Calculated properties

We ran transition-state theory on HSE06-D3(BJ)//r²SCAN+rVV10 on the etch step (*Ge)2Ge(OH)2 + HF(g) → (*Ge)GeF(OH)2 + *GeH (HF breaking the Ge-Ge back bond; once the site has reacted with 1 H2O) on H-terminated Ge(100)-(2×1) (one H per dimer atom) (A$_{cell}$ = 1.28 nm²) (remark: r2SCAN+rVV10 missed its lab check on barriers) and found that its log10 of the elementary-step rate per free surface site in s⁻¹ from the gas at p = 1 Torr and T = 25 °C is -21.6, its log10 of the elementary-step rate per free surface site in s⁻¹ from the gas at p = 1 Torr and T = 250 °C is -11.2, its log10 of the elementary-step rate per free surface site in s⁻¹ from the gas at p = 1 Torr and T = 600 °C is -5.5, its log10 k (k in s⁻¹, reaction from the adsorbed state, 25 °C) is -19.3, its log10 k (k in s⁻¹, reaction from the adsorbed state, 250 °C) is -5.3 and its log10 k (k in s⁻¹, reaction from the adsorbed state, 600 °C) is 2.2.
When the reaction Si-H* + Si2Cl6 → Si-Si(SiCl3)Cl2* + HCl (ligand exchange on a hydrogen-ended surface; SiCl3 = trichlorosilyl) on H/Si(110) at a coverage of one H on each first-layer Si (A$_{cell}$ = 1.25 nm²) is calculated with transition-state theory on RPBE//r²SCAN+rVV10 (remark: not checked against measurements), the common logarithm of the reaction rate in s⁻¹ per open site under 1 Torr of reactant gas at 100 °C is -44.7, the common logarithm of the reaction rate in s⁻¹ per open site under 1 Torr of reactant gas at 200 °C is -35.2, the common logarithm of the reaction rate in s⁻¹ per open site under 1 Torr of reactant gas at 300 °C is -28.9 and the common logarithm of the reaction rate in s⁻¹ per open site under 1 Torr of reactant gas at 400 °C is -24.5.
When the etch step CH3F(g) → CH3 (on 1 O) + F (on 2 Sr), with the surface's Ti-O parted (CH3F breaking its C-F bond) on bare tetragonal SrTiO3(001), SrO-ended (1.21 nm² cell) is calculated with transition-state theory on RPBE//r²SCAN+rVV10 (remark: not checked against measurements), the log10 of the gas-surface reaction rate per open site in s⁻¹ at 1 Torr and 25 °C, gas phase as the initial state is -29.1, the log10 of the gas-surface reaction rate per open site in s⁻¹ at 1 Torr and 250 °C, gas phase as the initial state is -15.6 and the log10 of the gas-surface reaction rate per open site in s⁻¹ at 1 Torr and 600 °C, gas phase as the initial state is -8.2.
When the ligand transfer F* + B(CH3)3 → CH3* + BF(CH3)2, which hands CH3 to a top Si atom (originally bonded to 3 O and 1 F) on α-cristobalite SiO$_2$(101) with 4.9 F atoms per nm² (1.63 nm² slab cell) is calculated with transition-state theory on HSE06-D3(BJ)//r²SCAN+rVV10 (remark: r2SCAN+rVV10 missed its lab check on barriers), the log10 of the gas-surface reaction rate per open site in s⁻¹ at 1 Torr and 150 °C, gas phase as the initial state is -19.8, the log10 of the gas-surface reaction rate per open site in s⁻¹ at 1 Torr and 250 °C, gas phase as the initial state is -16.2, the log10 of the gas-surface reaction rate per open site in s⁻¹ at 1 Torr and 350 °C, gas phase as the initial state is -13.7, the log10 of the surface reaction rate constant in s⁻¹ at 150 °C, from the adsorbed state is -11.7, the log10 of the surface reaction rate constant in s⁻¹ at 250 °C, from the adsorbed state is -7.6 and the log10 of the surface reaction rate constant in s⁻¹ at 350 °C, from the adsorbed state is -4.7.